Computed values

The (112̄0) surface of NiAuAgIn₂ (P3m1) (8.8 Å film) was studied in MS1 (remark: doubtful: it includes the strain energy of another functional's geometry), where its E_surf equals 0.90 J/m^2.